Calculated properties

tetragonal CrRuPd6 [#123] by HSE06 (remark: doubtful) → net moment 0.98 μB/atom